DFT results

monoclinic W6PCl17 in C2, monoclinic
functional: hybrid DFT (HSE06)
calculated band gap: 1.49 eV